DFT results

According to LAK on r²SCAN geometries, a Zn atom (bonded to 4 O; 3.56 Å from the defect) at interstitial H (charge +1; as a hydroxyl; nearest metals Ga at 2.4 Å, Zn at 2.6 Å, Zn at 2.7 Å, In at 2.7 Å and Ga at 3.0 Å) in In-Ga-Zn oxide (amorphous, 2:1:3 metal atomic ratio) (remark: such values missed their lab check; a learned potential made the glass) has a quadrupole coupling C_Q of ⁶⁷Zn of 21.7 MHz.
According to r²SCAN with semicore states, a Zn atom (bonded to 4 O at 1.97 to 2.15 Å) in non-crystalline Ga-Zn oxide of metal composition Ga:Zn = 1:5 (quenched, defect-free, sample ID 5) (remark: such values missed their lab check; a learned potential made the glass) has a quadrupole coupling C_Q of ⁶⁷Zn of 30.3 MHz.
According to HSE06 on r²SCAN geometries, a Zn atom (bonded to 4 O; 3.07 Å from the defect) at an O vacancy holding two H (charge +2; as one H on metal and a hydroxyl; the missing O was bonded to 2 In and 2 Zn; nearest metals In at 1.9 Å, Zn at 2.1 Å, Zn at 2.2 Å, Ga at 3.1 Å and In at 3.2 Å) in In-Ga-Zn oxide (amorphous, 1:1:4 metal atomic ratio) (remark: such values missed their lab check; a learned potential made the glass) has a quadrupole coupling C_Q of ⁶⁷Zn of 16.0 MHz.
According to LAK on r²SCAN geometries, a Zn atom (bonded to 4 O at 1.89 to 2.29 Å) in In-Ga-Zn oxide (amorphous, 2:1:1 metal atomic ratio) (quenched, defect-free, sample ID 8) (remark: such values missed their lab check; a learned potential made the glass) has a quadrupole coupling C_Q of ⁶⁷Zn of -31.5 MHz.